DFT results

r2SCAN gives TiGaSi in Cmcm a lattice constant a of 3.646 Å, a lattice constant b of 13.59 Å, a lattice constant c of 3.619 Å, a density of 5.396 g/cm³, a mean distance to the nearest neighbour of 2.546 Å and a shortest distance from Si to its first shell of neighbours of 2.466 Å.
LDA gives GaCl2I in C2/m, no. 12 (at 6 GPa) a lowest optical phonon at the zone centre (negative if imaginary) of -43.09 cm⁻¹.
r2SCAN gives B2 CoAl a density of states within about 0.4 eV of the Fermi level of 0.459 states/eV per atom and a highest zone-centre vibration of the computed cell of 404.7 cm⁻¹.
r2SCAN predicts that ScGaAlN3 in I4mm, no. 107 (at 5 GPa) has a volume of 9.6 Å³ per atom.
r2SCAN+SOC predicts that Fr2AsCl5 in I4mm, no. 107 has a hole mass (harmonic mean over directions) of 2.892 m_e.
PBEsol gives BaLaPd2P2 in P-3m1 (at 1.5 GPa) a volume of 21.6 Å³ per atom.
TM predicts that FeNi2Cu in P4/mmm, no. 123 has a density of states within about 0.2 eV of the Fermi level of 0.678 states/eV per atom, a mean Fermi velocity of 4.177 10⁵ m/s, a spin polarisation near the Fermi level of -49.93 % and a largest spin moment on one atom of 2.647 μB.
rVV10 gives ZrTaSeTe3 in P3m1 (-0.5% biaxial strain in the (0001) plane) (remark: without LO-TO splitting) a top optical phonon of 240 cm⁻¹.
r2SCAN gives monoclinic Ba2BiTaO6 a static permittivity of 106.4.
PBEsol predicts that AgHg2InSe4 in I-42m, no. 121 (-3% biaxial strain in the (001) plane, other dimensions held) has an energy relative to the unstrained cell of 18.94 meV/atom and a mean in-plane stress, positive in tension of -3.857 GPa.
r2SCAN gives ZrZnGa2 in P4/mmm, no. 123 a volume of 16.5 Å³ per atom.
HSE06 gives Pb4SSe3 in Pmmm a calculated smallest direct gap of 0.721 eV, a shear modulus (Hill average) of 30.30 GPa, a Young's modulus (Hill average) of 76.16 GPa, a Poisson's ratio (Hill average) of 0.257, a longitudinal speed of sound in a polycrystal of 3.415 km/s and a transverse speed of sound in a polycrystal of 1.954 km/s.
PBEsol predicts that CsIO3 in R3m (on the lattice of RbIO3) has a lowest optical phonon at the zone centre (negative if imaginary) of 95.58 cm⁻¹.
r2SCAN-L gives VWP2 in P-3m1, no. 164 an energy of formation of -0.60 eV per atom.
PBEsol predicts that Zr2SSeTe2 in Imm2, no. 44 has a lowest optical phonon at the zone centre (negative if imaginary) of 50.41 cm⁻¹.
PBEsol predicts that SrCuFeB2 in I-4m2, no. 119 has an energy of formation of -0.04 eV per atom.
PET-OMat-S (machine-learned potential) gives CaLaRhNi in Amm2 a shear modulus (Hill average) of 22.39 GPa, a Young's modulus (Hill average) of 58.65 GPa, a Poisson's ratio (Hill average) of 0.310, a longitudinal speed of sound in a polycrystal of 3.627 km/s, a transverse speed of sound in a polycrystal of 1.903 km/s and an elastic Debye temperature of 223.2 K.
GLLB-SC gives Cd2ZnSeTe2 in Cm, no. 8 a calculated smallest direct gap of 1.325 eV.
HSE06 predicts that Cr3MoRu2 in R-3m, no. 166 has a longitudinal speed of sound in a polycrystal of 6.838 km/s, a transverse speed of sound in a polycrystal of 3.575 km/s and an elastic Debye temperature of 510.3 K.
EAM (force field) gives B2 AuMg in Pm-3m, no. 221 (+2.25% biaxial strain in the (001) plane) (remark: without LO-TO splitting) a top optical phonon of 265 cm⁻¹.
r2SCAN-L gives ordered Sn0.25Si0.75 in Cm, no. 8 (+3% biaxial strain in the (001) plane, other dimensions held) an energy relative to the unstrained cell of 21.57 meV/atom and a mean in-plane stress, positive in tension of 4.821 GPa.
GFN1-xTB (tight binding) gives B2PAs in P-4m2, no. 115 (+1.5% shear strain between [100] and [001]) an energy relative to the unstrained cell of 1.365 meV/atom and a shear stress of 2.327 GPa.
PET-OMat-S (machine-learned potential) predicts that Ta4W in I4/m, no. 87 has a lowest optical phonon at the zone centre (negative if imaginary) of 106.1 cm⁻¹.
rVV10 predicts that K2YO6I in Fm-3m, no. 225 (+3% biaxial strain in the (001) plane) (remark: without LO-TO splitting) has a top optical phonon of 711 cm⁻¹.